Si5C3Ge2 in No. 5, (100) slab, 7.6 Å film by PBEsol => EA 4.34 eV
dhcp potassium in No. 194, (10-10) slab, 16.3 Å film by PBE => calculated VBM–CBM gap 0.00 eV; vs experiment: bulk K (phase not stated): band gap = 0 eV (a metal, no gap)
Ti2Cl3I3 in No. 6 by optB88-vdW => heat of formation -1.66 eV per atom
MoSeTe in No. 186, two-dimensional crystal, 1 layer by LDA (remark: doubtful) => ionization energy 5.74 eV
BaZrO3 in P4/mmm, under +1.5% of biaxial strain in the (001) plane by PBE => calculated widest DOS gap near the Fermi level EF 2.996 eV, calculated occupied-unoccupied gap 2.996 eV; vs experiment: unstrained BaZrO3 (cubic perovskite, Pm-3m): band gap = 5.3 eV
Cd3Se2Te in P3m1, Bi substituting for Te, 1 in 4 by PBE (remark: doubtful: the moment doesn't fit the electron count, so bands are partly filled on this k-mesh) => total spin moment per cell 0.667 Bohr magnetons, maximum local spin moment 0.186 Bohr magnetons
ReWS4 in Pm, sheet, 2 layers by PBE+D3(BJ) => nearest-neighbor distance averaged over all atoms 2.392 Å, vertical distance between the top and bottom atoms 9.329 Å, mean layer spacing 6.044 Å
WMoO6 in No. 6, two-dimensional crystal, 2 layers by rev-vdW-DF2 => energy of cleavage 0.32 J/m2
Ge7Si5 in No. 8, neutral Ge interstitial, 36-atom cell by PBE => maximum host-atom displacement Δr_max 0.228 Å
K2PtC2 in No. 164 by PBEsol => heat of formation -0.03 eV per atom
MgTaNbO6 in No. 113, (100) slab, 4.7 Å film by PET-OMAD-S (machine-learned potential) => surface energy σ 1.05 J/m2
B3 hafnium nitride by PBE => length of lattice vector a 4.907 Å